Formula, System, Method, Remark, Initial-state Zn 1s core-level binding energy shift relative to the Zn average in the defect-free film [eV], "Initial-state contribution to the Zn 1s binding energy shift, referenced to the same atom with no defect present [eV]"
a-In–Ga–Zn–O with cation ratio In:Ga:Zn = 1:1:2, "Zn atom (bonded to 4 O; 2.86 Å from the defect) at interstitial H (charge -1; as a hydroxyl; nearest metals Zn at 2.4 Å, In at 2.6 Å, In at 2.7 Å, Ga at 2.9 Å and Zn at 2.9 Å)", DFT (r2SCAN), "not checked against measurements; a learned potential made the glass; it may ionize in a larger cell; metals trap two of the electrons, and in HSE06 such forms are almost never as stable as charge +1; includes a lasting rearrangement of the glass; without the cell's charged background, about 0.2 eV higher per unit of positive charge; with the core hole its sign may differ", 0.21, -0.25
a-In–Ga–Zn–O with cation ratio In:Ga:Zn = 1:3:6, "Zn atom (bonded to 4 O; 3.72 Å from the defect) at an O vacancy holding one H (charge -1; as H on metal; the missing O was bonded to 1 Ga and 3 Zn; nearest metals Zn at 1.5 Å, Ga at 1.7 Å, Zn at 2.0 Å, Zn at 2.3 Å and Ga at 3.5 Å)", DFT (r2SCAN), "not checked against measurements; a learned potential made the glass; metals trap two of the electrons, and in HSE06 such forms are almost never as stable as charge +1; without the cell's charged background, about 0.2 eV higher per unit of positive charge; with the core hole its sign may differ", -0.09, -0.02
amorphous InZnO_x (In/Zn = 1/1), "Zn atom (bonded to 4 O; 3.15 Å from the defect) at interstitial H (charge -1; as H on metal; nearest metals In at 1.8 Å, Zn at 2.6 Å, In at 3.1 Å, Zn at 3.1 Å and Zn at 3.1 Å)", DFT (r2SCAN), "not checked against measurements; a learned potential made the glass; usually not the lowest form at this charge; without the cell's charged background, about 0.2 eV higher per unit of positive charge; with the core hole its sign may differ", -0.16, 0.07